DFT results

## NaLi2SbBr6 (space group R-3, #148)
PBEsol+D3(BJ) results
direction-averaged hole mass m_h (harmonic mean): 1.761 m_0

## Rb2NaLiSe2 (space group P-4m2)
PBEsol results
direction-averaged hole mass m_h (harmonic mean): 1.011 m_0
modulus of rigidity (Hill average): 11.78 GPa
E_VRH: 30.11 GPa
second-order elastic constant C11: 40.51 GPa
second-order elastic constant C12: 11.44 GPa

## half-Heusler HfRhBi
LDA results
direction-averaged hole mass m_h (harmonic mean): 0.266 m_0
modulus of rigidity (Hill average): 58.36 GPa
E_VRH: 155.0 GPa
second-order elastic constant C11: 229.9 GPa
second-order elastic constant C12: 110.3 GPa

## ScPOTeSe2 (space group P1, #1)
r²SCAN results
direction-averaged hole mass m_h (harmonic mean): 0.790 m_0

## AgCdScSe3 (space group Cm, #8)
r²SCAN results
remark: doubtful
direction-averaged hole mass m_h (harmonic mean): 0.662 m_0

## K2NaAg3Sb2 (space group R-3m, #166)
PBEsol results
direction-averaged hole mass m_h (harmonic mean): 0.572 m_0
second-order elastic constant C11: 42.59 GPa
second-order elastic constant C12: 14.04 GPa
second-order elastic constant C13: 12.50 GPa
second-order elastic constant C33: 45.16 GPa

## Sr2ZrPbO6 (space group Pm, #6)
PBEsol results
direction-averaged hole mass m_h (harmonic mean): 2.432 m_0
modulus of rigidity (Hill average): 24.40 GPa
E_VRH: 65.23 GPa
ν_VRH: 0.336
longitudinal sound velocity v_l (polycrystalline): 4.438 km/s

## Ba2Y2Ag2S4TeSe (space group Amm2)
r²SCAN results
remark: doubtful
direction-averaged hole mass m_h (harmonic mean): 0.671 m_0

## CaAu2GeS4 (space group I222, #23)
LAK results
direction-averaged hole mass m_h (harmonic mean): 0.613 m_0

## CsScSeTe (space group R3m)
PBEsol results
direction-averaged hole mass m_h (harmonic mean): 0.312 m_0
modulus of rigidity (Hill average): 21.96 GPa
E_VRH: 54.98 GPa
second-order elastic constant C11: 63.58 GPa
second-order elastic constant C12: 18.81 GPa

## Ba2CdIn2O6 (space group C2/m, #12)
PBEsol results
remark: doubtful
direction-averaged hole mass m_h (harmonic mean): 2.673 m_0

## La3YAg4Te8 (space group P1, #1)
HISS results
direction-averaged hole mass m_h (harmonic mean): 0.456 m_0
ΔH_mix relative to YAgTe2 (P212121) and LaAgTe2 (P212121): 3.645 meV/atom